211 MAX phase vanadium aluminum carbide / PBEsol+DMFT / largest screened d-shell local moment in the paramagnetic phase 0.073 Bohr magnetons / largest instantaneous d-shell magnetic moment 1.790 Bohr magnetons / mass enhancement factor 1.212